We ran r2SCAN+U on NaMn16O32 (Pm, no. 6) and found that its incompressibility is 138 GPa. When orthorhombic distrontium silicide is calculated with r2SCAN+rVV10, the incompressibility is 32 GPa.